Calculated properties

Calculations on the (11$\bar{2}$0) surface of delafossite silver indium oxide (slab thickness = 9.9 Å) with HSE06@PBE yield an electron affinity of 4.51 eV. Calculations on the (11$\bar{2}$0) surface of trigonal Ca$_{2}$SbCl (P3m1) (slab thickness = 11.4 Å) with DFT-PBEsol yield an electron affinity of 2.76 eV.